ordered In0.75Al0.25N (space group R3m, #160) | DFT (PBEsol) | lattice constant a: 3.409 Å | unit-cell edge length c: 33.71 Å